Simulation summary

HSE06 hybrid DFT run on L12 Ir3Sc (Pm-3m) (remark: without LO-TO splitting) finished: highest optical phonon frequency at Γ = 260 cm⁻¹
HSE06 hybrid DFT run on tetragonal yttrium titanium germanide YTiGe (P4/nmm), lattice fixed to that of YZrGe (remark: without LO-TO splitting) finished: highest optical phonon frequency at Γ = 240 cm⁻¹
HSEsol run on cubic intermetallic PtAg3 (Pm-3m), +3% [111] uniaxial strain, lateral dimensions fixed (remark: doubtful: differences from other cells or methods may come from unequal k-meshes, smearings or other settings; without LO-TO splitting) finished: highest optical phonon frequency at Γ = 176 cm⁻¹
SevenNet-0 (machine-learned potential) run on rhombohedral cadmium lead oxide CdPbO3 (R-3), lattice fixed to that of CdSnO3 (remark: without LO-TO splitting) finished: highest optical phonon frequency at Γ = 559 cm⁻¹